Computed values

Task: estimate the ωB97M-V//r2SCAN+rVV10 result for the reaction O-MoCl2(OH)2* + H2O → O-MoCl(OH)3* + HCl (co-reactant's ligand exchange; following O-H* + MoCl5 → O-MoCl4* + HCl and then O-MoCl4* + H2O → O-MoCl3(OH)* + HCl and then O-MoCl3(OH)* + H2O → O-MoCl2(OH)2* + HCl; the grafted Mo is bonded to one O of the surface) on α-cristobalite SiO₂(101) with single silanols (one OH per surface Si) at 4.9 per nm² (lateral cell area of 1.63 nm²) (remark: r2SCAN+rVV10 missed its lab check on barriers; a lower path may exist; other bonds change too).
Answer: energy barrier measured from the adsorbed state 0.83 eV, apparent activation energy (TS relative to the separated reactants) 0.01 eV, ΔE‡_rev (referenced to an intermediate) 0.53 eV and overall energy barrier including desorption (largest rise from any state to a later one) 1.01 eV

Task: estimate the HSE06 hybrid DFT result for a Ga_Hf center in HfZrO₄ (HZO) (Pc, monoclinic) (polar orthorhombic phase, Hf and Zr in alternate (001) planes, charge -2, spin 1/2, about C1 symmetry, nucleus: O with 1 Hf at 2.01 Å, 1 Zr at 2.10 Å and 1 Ga at 2.12 Å, 2.12 Å from the atom with the most spin) (remark: this charge is never the stable one).
Answer: N_p↑ − N_p↓ in the atom's PAW sphere 0.028 electrons

Q: What does transition-state theory on HSE06-D3(BJ)//r2SCAN+rVV10 give for the reaction [C5H7O2]* + Ru(EtCp)2 → EtCp* + [C5H7O2]Ru(EtCp)* (Ru(EtCp)2 = bis(ethylcyclopentadienyl)ruthenium) at a full inhibitor layer of acetylacetone (enol) (bound by Hacac + OH* → C5H7O2* + H2O; 3.1 per nm²) on a-Ta₂O₅ slab with 4.7 surface OH per nm² (at a gas pressure of 10 Pa, in a 1.27 nm² simulation cell) (remark: not checked against measurements; a higher saddle may lie on the way; crowded by its periodic images; from a constrained structure, not a true saddle; one patch of a glass that a learned potential made; the constraint may raise the top; the product can fall back, so it assumes a further step that takes 1 s; the slab has a lower form; with estimated vibrations)?
A: The log10(r_net / s⁻¹) per site at 150 °C, competing reactions neglected is -47.9, the log10(r_net / s⁻¹) per site at 250 °C, competing reactions neglected is -41.6 and the log10(r_net / s⁻¹) per site at 350 °C, competing reactions neglected is -37.4.

Q: What does LAK + Boltzmann transport with a constant mean free path give for Zn₁₂Sc (I4/mmm, tetragonal) (DFT-r2SCAN optimised crystal structure) (remark: the same calculation in r2SCAN missed its lab check; the mean Hall coefficient's sign depends on the scattering that is assumed)?
A: The ordinary low-field Hall coefficient R_H for B ∥ a at 295 K (negative for electrons) is -0.979 ×10⁻¹⁰ m³/C, the ordinary Hall coefficient R_0 in the low-field limit (T = 295 K, H ∥ c, negative for electrons) is 4.25 ×10⁻¹⁰ m³/C and the low-field ordinary Hall constant at 295 K, averaged over field directions (positive if hole-like) is 0.766 ×10⁻¹⁰ m³/C.

Q: What does r2SCAN+rVV10 give for the reaction HCl(g) → Cl(surface) + 1/2 H2(g) on cubic-phase TaN (100) surface, bare before adsorption, with 2.6 × 10¹⁴ Cl atoms/cm² adsorbed (A = 0.77 nm² per surface cell) (remark: not checked against measurements; the starting surface has a lower form)?
A: The integral reaction energy at this coverage, averaged from zero coverage is -2.12 eV.

Task: estimate the DFT (PBEsol) result for randomly placed Si vacancies in CoSi2 (Fm-3m) (2.9 per 100 lattice sites, or 4% of the Si sites).
Answer: r.m.s. atomic displacement √⟨u²⟩ relative to the lattice sites 0.09 angstrom and largest principal strain against the perfect crystal at equal volume (in any cell, uncertain by up to 2 points) 0.4 %

Q: What does B3LYP-D4/C-PCM give for the second transition state in the aqueous cleavage of the Si-N bond of Si(OH)2-NH in the ring Si(OH)2NH(SiH2NH) (a cluster model of silicon nitride) by OH⁻ (3 further explicit waters, etchant at 1 mol/L, associative path; at this point: Si-N breaks and 2 H transfers)?
A: The r(Si–N_leaving) is 2.019 angstrom and the absolute value of the imaginary frequency is 872 cm⁻¹.

Task: estimate the PBEsol + Boltzmann transport with a constant relaxation time result for Ti2GeC MAX phase (P63/mmc) (r2SCAN structure) (remark: the same calculation in r2SCAN missed its lab check on Hall coefficients for a constant mean free path; a component's sign depends on the scattering that is assumed).
Answer: ordinary low-field Hall coefficient R_H for B ∥ a at 295 K (negative for electrons) -3.81 ×10⁻¹⁰ m³/C, ordinary Hall coefficient R_0 in the low-field limit (T = 295 K, H ∥ c, negative for electrons) -1.25 ×10⁻¹⁰ m³/C and low-field ordinary Hall constant at 295 K, averaged over field directions (positive if hole-like) -2.95 ×10⁻¹⁰ m³/C

Q: What does optB88-vdW//rev-vdW-DF2 give for Al(CH₃)ClI(ads) → Al(CH₃)Cl(ads) + I(ads) on Al₃Sc(111) with mixed Al/Sc termination (remark: the same calculation in rev-vdW-DF2 missed its lab check)?
A: The activation energy from the adsorbed reactant is 0.08 eV and the saddle-point energy with respect to the gaseous reactant is -2.03 eV.

Task: estimate the DD-PBE0 result for one extra H2O molecule (intact or dissociated into two OH groups) in amorphous In-Ga-Zn-O (In:Ga:Zn = 10:1:1) (at a site beside a void where it rests at charge 0 as two hydroxyls, with O bonded to In at 2.12 Å, In at 2.29 Å, In at 2.30 Å, and O bonded to In at 2.09 Å, In at 2.14 Å) (remark: a learned potential made the glass; not checked against measurements, and a related check on crystals missed; one site in one model).
Answer: energy of two hydroxyls relative to the intact molecule -0.31 eV

Q: What does r2SCAN-D4/SMD//B3LYP-D4 give for the aqueous cleavage of the Ge-H bond of Ge(SiH3)F2-H (a cluster model of SiGe) by OH⁻ (3 further explicit waters, etchant at 1 mol/L, associative path) (remark: this method missed its lab check; no saddle was found, so a constrained structure stands in for it)?
A: The Gibbs free energy of the first transition state (Ge-O bond formation and H transfer) relative to the separated reactants at 25 °C is 31.1 kJ/mol and the Gibbs energy of the Ge–H cleavage transition state (TS2) at 25 °C measured from the reactants at infinite separation is 70.1 kJ/mol.

Task: estimate the r2SCAN+rVV10 result for perovskite-type SrTiO₃ in which calcium replaces 4 of the strontium atoms in 8 formula units (one quasi-random cell, (110) film at 0% biaxial strain, space group Pm) (remark: not checked against measurements; for one orientation of the dopants).
Answer: normalised weight w_O at the valence band edge 0.98 and proportion of the conduction band edge derived from titanium states 0.94

Q: What does HSE06-D3(BJ)//r2SCAN+rVV10 give for the reaction O-H* + Hf(NMe2)4 → O-Hf(NMe2)3* + HNMe2 (Hf(NMe2)4 = tetrakis(dimethylamido)hafnium) at a full inhibitor layer of 1,3-dimethylimidazol-2-ylidene (bound by IMe + H* → C5H9N2*; 0.8 per nm²) on a-HfO₂ slab with 6.7 surface OH per nm² (slab cell with a surface area of 1.19 nm²) (remark: not checked against measurements; one patch of a glass that a learned potential made)?
A: The apparent barrier (transition state vs. separated reactants) is -1.98 eV, the change in transition-state energy on inhibition, inhibited minus uninhibited, most favourable site on each surface is 0.07 eV, the ΔE, separated reactants → adsorbed products is -3.37 eV and the energy of the separated products relative to the separated reactants is -2.32 eV.

Q: What does r2SCAN on HSE06 geometries give for a Nᵢ center in BN (boron nitride) (F-43m, cubic) (charge +1, spin 1, about D2d symmetry, nucleus: N with 1 N at 1.24 Å and 2 B at 1.49 Å, part of the defect and with the most spin, mean of 2 alike) (remark: in a test radical the isotropic part was over 25% off the all-electron value)?
A: The a_iso(¹⁴N) is 24.5 MHz and the ¹⁴N anisotropic hyperfine constant b (A∥ = a + 2b) is 18.8 MHz.

Q: What does r2SCAN+rVV10 give for the coincidence interface of tetragonal MoSi2(110) with β-Si3N4(0001) (matched at 3:1 surface cells, rotated by 29.9°, Si3N4 strained by 3.1% and 2.8%) (remark: not checked against measurements; an idealized interface; a lower structure may exist)?
A: The work of separation on the MoSi₂ side of the interface, with the MoSi₂ interfacial layer left behind is 4.10 J/m2.

Task: estimate the DFT (PBEsol) result for the band of the C-C stretch of CH3 bonded to C (mixed with the wag of CH2 bonded to C and Si; one mode per cell) at the reacting site after the step Si-H* + Si(nPr)(OMe)3 → Si-Si(nPr)(OMe)2* + MeOH on H-passivated Si(100)-2×1 surface made up of H–Si–Si–H dimers (A_cell = 1.2 nm²) (remark: not checked against measurements; the product may have lower forms).
Answer: integrated IR absorption intensity per cell, polarised along the surface normal 0.2 km/mol

Q: What does HSE06-D3(BJ)//r2SCAN+rVV10 give for the reaction Ti(OCH3)4* + 4 H* (on O) → Ti vacancy holding 4 H + Ti(OCH3)4(g) at a top Ti atom (originally bonded to 5 O) on adsorbate-free rutile-type TiO₂(110) (A = 1.15 nm² per surface cell) (remark: not checked against measurements; a state may be metastable; sensitive to the slab's thickness)?
A: The E_des(etch product) is 3.33 eV.

Task: estimate the transition-state theory on RPBE//r2SCAN+rVV10 result for the etch step *IrBr2 + *Br → IrBr3(g) (the Ir is an adatom, and takes Br from the terrace) on Ir(111) with its terrace covered by 3.9 Br per nm² (A = 1.02 nm² per surface cell) (remark: not checked against measurements; a higher saddle may lie on the way; the products lie above the transition state; the saddle may be that of another motion).
Answer: log10(k/s⁻¹) for barrier crossing at 25 °C 10.3, log10(k/s⁻¹) for barrier crossing at 250 °C 11.1 and log10(k/s⁻¹) for barrier crossing at 600 °C 11.6

Task: estimate the PBE0-D3(BJ)//ωB97X-D3(BJ) result for the gas-phase dissociative electron attachment e⁻ + Mo(OMe) → Mo + OCH3⁻ (remark: not checked against measurements).
Answer: thermochemical threshold at 0 K 1.50 eV

Task: estimate the r2SCAN meta-GGA result for an O atom (bonded to 2 In and 2 Zn; 3.63 Å from the defect) at interstitial H (charge -1; as H on metal; nearest metals Zn at 1.7 Å, Zn at 1.7 Å, Ga at 2.5 Å, Zn at 3.0 Å and Ga at 3.2 Å) in amorphous mixed oxide of indium, gallium and zinc in the atomic proportions 1:1:2 (remark: such values missed their lab check; a learned potential made the glass; usually not the lowest form at this charge; the sign means little, as η is near 1).
Answer: ¹⁷O C_Q -3.11 MHz and electric-field-gradient (EFG) asymmetry η 0.96

Q: What does LAK on r2SCAN geometries give for a Ga atom (bonded to 4 O; 3.75 Å from the defect) at interstitial H (charge -1; as H on metal; nearest metals Zn at 1.7 Å, In at 2.0 Å, Zn at 2.4 Å, Zn at 3.1 Å and Ga at 3.3 Å) in amorphous mixed oxide of indium, gallium and zinc in the atomic proportions 1:1:4 (remark: such values missed their lab check; a learned potential made the glass; usually not the lowest form at this charge)?
A: The ⁷¹Ga QCC (C_Q) is 21.6 MHz.

Task: estimate the rev-vdW-DF2 result for CH₂N(ads) → CH₂(ads) + N(ads) on IrAl(110) with mixed Al/Ir termination.
Answer: C-N separation at the saddle point for the dissociating bond 2.17 angstrom, magnitude of the imaginary frequency at the transition state in the rigid-slab approximation 306 cm⁻¹, Bader charge on the adsorbate in the transition state (net) -1.61 e and ZPE correction to the forward barrier -0.10 eV

Q: What does HISS + transition-state theory with a kT/h prefactor give for a carbon dangling bond (C on a top-layer Si site, with three C neighbors) near the interface between SiO₂ and the polar faces of 4H-SiC (model 4) (0.9 Å into the 4H-SiC from interface 1, the Si face, (0001), of 4H-SiC against SiO2, total charge 0, reaction: C-H → bare C + H in a nearby bond) (remark: one path at one site in one model; the same calculation in HSE06 missed its lab check)?
A: The base-10 logarithm of the zero-point-corrected forward rate in s⁻¹ at 125 °C is -48.3 and the base-10 logarithm of the zero-point-corrected forward rate in s⁻¹ at 400 °C is -23.0.

Task: estimate the a mean-field microkinetic model on r2SCAN+rVV10//rev-vdW-DF2 (worse than guessing on published processes) result for Rh thermal ALD on Rh(111) with Rh(CH₂CHCH₂)₃ as the precursor and O₃ as the co-reactant (doses: 10 Pa for 2 s then 100 Pa for 10 s, with 5 s purges) (remark: this model missed its lab check; depends on steps whose barriers are unknown; the model has no sink for the precursor's carbon, so any that stays limits growth; no sign that the precursor is stable; the slab's lower magnetic state isn't used).
Answer: upper bound of the ALD temperature window, 50–400 °C scan 400 °C

Task: estimate the ωB97M-V//ωB97X-D3(BJ) result for the gas-phase dissociative ionization e⁻ + SnCl2(NEt2) → SnCl2 + NEt2⁺ (rearranged) + 2 e⁻ (remark: not checked against measurements).
Answer: thermochemical threshold at 0 K 6.14 eV

Task: estimate the ωB97M-V//ωB97X-D3(BJ) result for PtO₂⁺ → PtO⁺ + O (gas phase) (remark: not checked against measurements; unsure, as CCSD(T) disagrees; the double hybrid and the other functionals disagree; spin-contaminated).
Answer: dissociation energy D_0 2.65 eV

Q: What does r2SCAN meta-GGA give for an O atom (bonded to 1 Ga and 2 Zn; 3.27 Å from the defect) at an O vacancy holding two H (charge 0; as two H on metals; the missing O was bonded to 1 Ga and 3 Zn; nearest metals Ga at 1.9 Å, Zn at 2.0 Å, Zn at 2.0 Å, Zn at 2.3 Å and Ga at 3.4 Å) in amorphous mixed oxide of indium, gallium and zinc in the atomic proportions 1:3:6 (remark: not checked against measurements; a learned potential made the glass; with the core hole its sign may differ)?
A: The ΔE_B(O 1s, initial state) with respect to the pristine-film O average is -0.15 eV and the ΔE_B(O 1s, initial state) with respect to the same site in the defect-free cell is 0.12 eV.

Task: estimate the r2SCAN+rVV10 result for a substrate-free Hf₀.₅Zr₀.₅O₂ film with a thickness of 6 cation layers, cut parallel to the (100) plane of the polar Pca21 crystal (polar axis c, Hf and Zr in alternate planes, 1×2 cell, bare, doped with 1 La for Hf and 1 interstitial H per 51 Å² cell, dopants in the second cation layer at the face with the lower vacuum level before doping) (remark: not checked against measurements; includes a move of the H to the surface; the k-mesh can miss a band edge).
Answer: ionisation energy (face with the higher vacuum level before doping) 7.59 eV, ionisation energy (face with the lower vacuum level before doping) 6.66 eV, electron affinity (face with the higher vacuum level before doping) 3.71 eV, electron affinity (face with the lower vacuum level before doping) 2.78 eV and theoretical E_gap (counting any surface states) 3.88 eV

Task: estimate the rev-vdW-DF2 result for the dissociation step *CH₂C(CH₂)N → *CH₂CN + *CH₂ on the (111) facet of NiSi terminated by both Ni and Si (remark: this method missed its lab check; the surface itself rearranges).
Answer: activation energy from the adsorbed reactant 1.95 eV

Task: estimate the r2SCAN+rVV10 result for wurtzite Al0.67Sc0.33N with B on 2.08% of the cation sites (stress-free, one quasi-random Al31Sc16BN48 cell, lowest unconstrained path found for polarization reversal in 48 formula units) (remark: not checked against measurements).
Answer: energy barrier for polarization reversal 55.1 meV per formula unit

Q: What does DD-r2SCAN give for Sn on In's site next to a vacancy of In in InGaZnO4 (P2/m) (with its cations ordered, in its lowest form at each charge) (remark: not checked against measurements)?
A: The lowest principal value of the elastic dipole tensor for q = -2, E_F = E_VBM (positive = expansive) is -4.3 eV, the middle of the three eigenvalues of the elastic dipole P, charge state q = -2, Fermi level pinned at the VBM, P > 0 for expansion is -1.8 eV and the largest principal value of the elastic dipole tensor in charge state -2 with the Fermi level at the VBM (positive for lattice expansion) is 0.2 eV.

Task: estimate the rev-vdW-DF2 result for the elementary step *BO → *B + *O on the Al-terminated (110) surface of Al₃Ta (remark: this method missed its lab check).
Answer: activation energy from the adsorbed reactant 1.46 eV